compound; case; method; remark; mean ICOHP for H-N pairs where the added H binds to 1 N [eV]; average H–N ICOBI of added H atoms coordinated to 1 N
β-Si₃N₄(101̄0) surface with NH₂ and NH densities of 4.5 and 4.5 per nm², after 6.0 HF per nm² were adsorbed; surface unit cell of 1.32 nm²; r2SCAN+rVV10; from a provisional projection; -8.62; 0.82